When H_i migration in Nb [Im-3m] (highest-energy TS for 3D migration, H neighbors: 5 Nb) is calculated with r²SCAN, the shortest H-Nb distance is 1.88 Å, the distance of H from the nearest ideal Nb site is 1.74 Å and the length of H's hop is 1.17 Å.